With PBE, we obtain for Be2ZnCdO4 (space group Pm) (remark: doubtful: it includes the strain energy of another functional's geometry) an E$_{mix}$ (ref. BeZnO$_{2}$ and BeCdO$_{2}$, both Pmn21) of 35.97 meV/atom.